Computed values

monoclinic HfO2 (P21/c), Zr on Hf's site next to a vacancy of O, on the O site with 4 Hf neighbours at a mean 2.20 Å, net spin 1 μB at charge -1 and 0 μB at charge -2 | HSE06 hybrid DFT (remark: the spin is unsure; the host also self-traps holes; such values missed their lab check) | emission width at 0 K (hole capture at charge -2): 0.45 eV